Simulation summary

Q: What does HSE06 with spin-orbit coupling give for AgPbF3 [Pnma]?
A: The excess of the least direct gap over the band gap by HSE06 with spin-orbit coupling is 0.00 eV and the narrowing of HSE06's band gap by spin-orbit coupling is 0.18 eV.

Q: What does r2SCAN give for La4PdTe4 [P-43m] (no spin)?
A: The formation energy is -1.6 eV per atom.